Calculated properties

MgFeIr (Imma), spins parallel / BEEF-vdW / net moment 0.72 μB per atom
La₈Bi₂Te₄SeS (#12) / DFT (PBEsol) / elastic Debye temperature 218.6 K
Fe₃Co₃Ni₂ (#69) / hybrid DFT (HSE06) / net moment 1.94 μB per atom
Pt₅ZnP (#123), at 10 GPa / DFT (LDA) / calculated band gap 0.00 eV
V2SSe3 (Pmm2), on the lattice of Mo2SSe3 / rVV10 / mean distance to the nearest neighbour 2.474 Å / mean distance from the V site to its 6 nearest neighbours 2.489 Å
eta-AuSn₄ (#68), +3% uniaxial strain along [010], other dimensions held / DFT (PBEsol) (remark: doubtful) / energy relative to the unstrained cell 5.202 meV/atom
ZnZrPd₂ (#194) / DFT (LDA) / volume 16.1 Å³ per atom
Cd₂SnO₄ (#70) / DFT (r2SCAN) / onset of strong absorption (10 per μm) 2.603 eV / reflectance at 589 nm 15.37 % / refractive index at 589 nm 2.234 / extinction coefficient at 589 nm 0.316 / refractive index at 193 nm 2.016 / extinction coefficient at 193 nm 0.696
Al₇NP₃As₃ (#160), on the lattice of Ga7NP3As3 / TASK / calculated smallest direct gap 1.451 eV
Te₂SbAsCl₂ (#8) / r2SCAN+D3(BJ) / bulk modulus 24 GPa
Al₃B₂As₅ (#44) / PET-OMAD-S (machine-learned potential) / elastic Debye temperature 432.3 K
V₆NO (#148) / RPA@r2SCAN / energy of formation -0.84 eV per atom
VNi (I41/amd) / DFT (PBEsol) / calculated band gap 0.00 eV
MnFe₂Ni (#123) / DFT (LDA) (remark: doubtful) / orbital moment of the most magnetic element 0.042 μB
Ba₄Sb₂S (#139) / DFT (LDA) / calculated smallest direct gap 0.479 eV
Fe₄CoPd₃ (#123) / DFT (PBEsol) / density of states within about 0.2 eV of the Fermi level 0.771 states/eV per atom / spin polarisation near the Fermi level -63.95 % / largest spin moment on one atom 2.971 μB